Computed values

LDA predicts that the (11-20) facet of Ir2HfSc2 (space group P-3m1) (8.9 Å film) has a work function of 4.01 eV. HSE06 predicts that In5As3S3 (space group Pm) has a calculated widest gap near the Fermi level of 0.981 eV and a calculated gap between filled and empty levels of 0.981 eV.